Computed values

r²SCAN gives SnBe2SiP4 (I-4, No. 82) an electron effective mass of 0.33 m0. r2SCAN+D3(BJ) gives AuCl3 (auric chloride) (P21/c, No. 14) (biaxially strained by +3% in the (001) plane, cell otherwise fixed) an electron effective mass of 2.26 m0. r²SCAN predicts that Bi2GeO5 (Cmc21, No. 36) (biaxially strained by +2% in the (100) plane, cell otherwise fixed) (remark: doubtful) has an electron effective mass of 0.58 m0. r²SCAN predicts that Lu4Te3S4 (C2/m, No. 12) has an electron effective mass of 0.33 m0. r²SCAN predicts that Zn6HgCdTe8 (Cm, No. 8) (uniaxial ε_[010] = +3%, ε⊥ = 0) has an electron effective mass of 0.09 m0. HSE06 predicts that C12H28NiP2Se4 (P21/c) (at 3 GPa) has an electron effective mass of 2.11 m0. HSE06+D3(BJ) predicts that C32H34N2O2S2 (P-1) (remark: doubtful: the cell isn't fully relaxed) has an electron effective mass of 3.05 m0. PBEsol gives SnHfO4 (P-4m2, No. 115) (P = 6 GPa) an electron effective mass of 0.30 m0. r²SCAN predicts that MgC2 (magnesium dicarbide) (P42/mnm, No. 136) ((100) in-plane biaxial strain of +3%) has an electron effective mass of 0.45 m0. rev-vdW-DF2 gives NbScF8 (Amm2, No. 38) an electron effective mass of 4.52 m0. PBEsol gives ZnBe2SSe2 (Cmc21, No. 36) an electron effective mass of 0.42 m0. GLLB-SC gives Cu4I3Cl (P-43m) (-1% biaxial strain in the (001) plane) an electron effective mass of 0.21 m0.